Simulation summary

With PBEsol+SOC, we obtain for Gd2B3C2 (Cmmm, orthorhombic) a near-Fermi-level density of states (DOS, window half-width ≈ 0.4 eV) of 0.316 states/eV per atom, a largest local magnetic moment (spin contribution) of 6.760 μB and a maximum on-site orbital magnetic moment (absolute value) of 0.020 μB.